1. Cd₄GeSiO₈ (P2/m), +0.8% biaxial strain in the (010) plane: MGGAC effective mass of electrons 0.22 m0
2. Li₂CdSn (F4̄3m): SevenNet-0 (machine-learned potential) (remark: without LO-TO splitting) top zone-centre optical mode 241 cm⁻¹
3. PdS₅ (C2/m): r2SCAN meta-GGA (remark: doubtful: it relaxed to a cell whose proportions differ from the given one's by over 8%) E_f 0.0 eV/atom
4. KNaTl2Cl8 (I-4), -3% uniaxial strain along [100]: DD-r²SCANH computed band gap 4.8 eV